Within ωB97M-V/SMD//B3LYP-D4, the H3PO4-facilitated rupture of the Si–N linkage SiF2-NH by H2O in a cyclic SiF2NH(SiH2NH) cluster model of silicon nitride under aqueous conditions (3 extra explicit H2O, [etchant] = 1 M, associative pathway) (remark: this method missed its lab check) is found to have an electronic energy of the sixth transition state relative to the separated reactants (Si-N breaks) of -122.5 kJ/mol and an electronic energy of the product complex relative to the separated reactants of -176.6 kJ/mol.